Compound, Symmetry, Method, Result
Lu13Ni6In intermetallic, #166, DFT-r2SCAN, ⟨V_Bader⟩(Lu) 19.9 Å^3; ⟨V_Bader⟩(Ni) 23.7 Å^3; ⟨V_Bader⟩(In) 39.1 Å^3
Hf5CuSn3 intermetallic, #193, DFT-r2SCAN, ⟨V_Bader⟩(Hf) 16.4 Å^3; ⟨V_Bader⟩(Cu) 18.0 Å^3; ⟨V_Bader⟩(Sn) 27.7 Å^3
calcium iron silicide (CaFeSi2), #11, DFT-r2SCAN, ⟨V_Bader⟩(Ca) 13.1 Å^3; ⟨V_Bader⟩(Fe) 14.7 Å^3; ⟨V_Bader⟩(Si) 20.4 Å^3
V2W3Cr4, P-3m1, DFT-r2SCAN, ⟨V_Bader⟩(V) 10.3 Å^3; ⟨V_Bader⟩(W) 17.8 Å^3; ⟨V_Bader⟩(Cr) 11.8 Å^3
YScAuIn intermetallic, #216, DFT-r2SCAN, ⟨V_Bader⟩(Y) 16.0 Å^3; ⟨V_Bader⟩(Sc) 12.9 Å^3; ⟨V_Bader⟩(Au) 31.9 Å^3; ⟨V_Bader⟩(In) 31.2 Å^3
rubidium iodide (RbI3), #62, r2SCAN+rVV10, ⟨V_Bader⟩(Rb) 29.5 Å^3; ⟨V_Bader⟩(I) 47.3 Å^3
indium gallium aluminum selenide (InGa2AlSe6), #15, r2SCAN+rVV10, ⟨V_Bader⟩(In) 16.6 Å^3; ⟨V_Bader⟩(Ga) 14.5 Å^3; ⟨V_Bader⟩(Al) 6.0 Å^3; ⟨V_Bader⟩(Se) 30.7 Å^3
Mg2In6Sn, P-1, DFT-r2SCAN, ⟨V_Bader⟩(Mg) 8.1 Å^3; ⟨V_Bader⟩(In) 29.7 Å^3; ⟨V_Bader⟩(Sn) 32.7 Å^3
ErPtGa intermetallic, #62, DFT-r2SCAN, ⟨V_Bader⟩(Er) 15.2 Å^3; ⟨V_Bader⟩(Pt) 26.1 Å^3; ⟨V_Bader⟩(Ga) 15.5 Å^3
4H-BaMnO3, -, r2SCAN+U, ⟨V_Bader⟩(Ba) 21.1 Å^3; ⟨V_Bader⟩(Mn) 6.7 Å^3; ⟨V_Bader⟩(O) 12.0 Å^3
strontium magnesium aluminum germanide (Sr2MgAl3Ge4), #115, DFT-r2SCAN, ⟨V_Bader⟩(Sr) 19.9 Å^3; ⟨V_Bader⟩(Mg) 7.3 Å^3; ⟨V_Bader⟩(Al) 12.3 Å^3; ⟨V_Bader⟩(Ge) 34.6 Å^3
indium bismuth antimonide (In14BiSb), #38, DFT-r2SCAN, ⟨V_Bader⟩(In) 27.0 Å^3; ⟨V_Bader⟩(Bi) 32.1 Å^3; ⟨V_Bader⟩(Sb) 32.0 Å^3
LaCeY2N4, P2/m, DFT-r2SCAN, ⟨V_Bader⟩(La) 18.8 Å^3; ⟨V_Bader⟩(Ce) 17.9 Å^3; ⟨V_Bader⟩(Y) 13.6 Å^3; ⟨V_Bader⟩(N) 16.1 Å^3
potassium sodium indium chloride (K2NaInCl6), #14, r2SCAN+rVV10, ⟨V_Bader⟩(K) 21.1 Å^3; ⟨V_Bader⟩(Na) 8.9 Å^3; ⟨V_Bader⟩(In) 13.4 Å^3; ⟨V_Bader⟩(Cl) 32.9 Å^3
La5Ga2Ge, I4/mcm, DFT-r2SCAN, ⟨V_Bader⟩(La) 27.6 Å^3; ⟨V_Bader⟩(Ga) 30.8 Å^3; ⟨V_Bader⟩(Ge) 36.3 Å^3
nickel aluminum germanide (Ni12AlGe3), #123, DFT-r2SCAN, ⟨V_Bader⟩(Ni) 11.2 Å^3; ⟨V_Bader⟩(Al) 5.0 Å^3; ⟨V_Bader⟩(Ge) 12.3 Å^3
orthorhombic YbCoO3, -, r2SCAN+U, ⟨V_Bader⟩(Yb) 11.4 Å^3; ⟨V_Bader⟩(Co) 7.1 Å^3; ⟨V_Bader⟩(O) 10.6 Å^3
platinum germanide (Pt2Ge), #62, DFT-r2SCAN, ⟨V_Bader⟩(Pt) 17.7 Å^3; ⟨V_Bader⟩(Ge) 11.5 Å^3
Ba2PdGa5, Cmcm, DFT-r2SCAN, ⟨V_Bader⟩(Ba) 25.9 Å^3; ⟨V_Bader⟩(Pd) 27.9 Å^3; ⟨V_Bader⟩(Ga) 22.1 Å^3
hafnium niobium vanadium germanide (Hf2NbVGe2), #71, DFT-r2SCAN, ⟨V_Bader⟩(Hf) 15.4 Å^3; ⟨V_Bader⟩(Nb) 16.6 Å^3; ⟨V_Bader⟩(V) 12.2 Å^3; ⟨V_Bader⟩(Ge) 22.0 Å^3
C6H12CaMnO12, #15, r2SCAN+U+rVV10, ⟨V_Bader⟩(Ca) 11.5 Å^3; ⟨V_Bader⟩(Mn) 10.1 Å^3; ⟨V_Bader⟩(H) 3.0 Å^3; ⟨V_Bader⟩(C) 6.3 Å^3; ⟨V_Bader⟩(O) 16.3 Å^3
TaV4Mo5 intermetallic, #123, DFT-r2SCAN, ⟨V_Bader⟩(Ta) 15.0 Å^3; ⟨V_Bader⟩(V) 10.9 Å^3; ⟨V_Bader⟩(Mo) 17.9 Å^3
thallium gold sulfide (TlAuS), #51, r2SCAN+rVV10, ⟨V_Bader⟩(Tl) 27.9 Å^3; ⟨V_Bader⟩(Au) 24.2 Å^3; ⟨V_Bader⟩(S) 25.4 Å^3
MgPd2Zn2 intermetallic, #127, DFT-r2SCAN, ⟨V_Bader⟩(Mg) 7.1 Å^3; ⟨V_Bader⟩(Pd) 21.1 Å^3; ⟨V_Bader⟩(Zn) 14.0 Å^3
MgSb2F12, #2, r2SCAN+rVV10, ⟨V_Bader⟩(Mg) 4.6 Å^3; ⟨V_Bader⟩(Sb) 8.2 Å^3; ⟨V_Bader⟩(F) 14.1 Å^3
Sr2PtGa7, P-4m2, DFT-r2SCAN, ⟨V_Bader⟩(Sr) 18.8 Å^3; ⟨V_Bader⟩(Pt) 26.2 Å^3; ⟨V_Bader⟩(Ga) 20.1 Å^3
Ba2Sr2BiSbO, I4mm, r2SCAN+rVV10, ⟨V_Bader⟩(Ba) 31.0 Å^3; ⟨V_Bader⟩(Sr) 19.4 Å^3; ⟨V_Bader⟩(Bi) 58.0 Å^3; ⟨V_Bader⟩(Sb) 56.0 Å^3; ⟨V_Bader⟩(O) 17.8 Å^3
potassium nickel plutonium sulfide (KNiPu2S4), #63, DFT-r2SCAN, ⟨V_Bader⟩(K) 20.8 Å^3; ⟨V_Bader⟩(Ni) 13.3 Å^3; ⟨V_Bader⟩(Pu) 20.2 Å^3; ⟨V_Bader⟩(S) 28.3 Å^3
C10H9ClN2O, P-1, r2SCAN+rVV10, ⟨V_Bader⟩(C) 9.7 Å^3; ⟨V_Bader⟩(H) 5.9 Å^3; ⟨V_Bader⟩(O) 17.3 Å^3; ⟨V_Bader⟩(N) 11.6 Å^3; ⟨V_Bader⟩(Cl) 30.1 Å^3
copper tantalum oxide (Cu3Ta7O19), #176, DFT-r2SCAN, ⟨V_Bader⟩(Cu) 14.7 Å^3; ⟨V_Bader⟩(Ta) 8.9 Å^3; ⟨V_Bader⟩(O) 12.3 Å^3
Y4Bi2AsTe, #10, r2SCAN+rVV10, ⟨V_Bader⟩(Y) 16.9 Å^3; ⟨V_Bader⟩(Bi) 43.0 Å^3; ⟨V_Bader⟩(As) 36.6 Å^3; ⟨V_Bader⟩(Te) 40.4 Å^3
ZrNi6Ga6 intermetallic, #71, DFT-r2SCAN, ⟨V_Bader⟩(Zr) 14.0 Å^3; ⟨V_Bader⟩(Ni) 12.2 Å^3; ⟨V_Bader⟩(Ga) 13.7 Å^3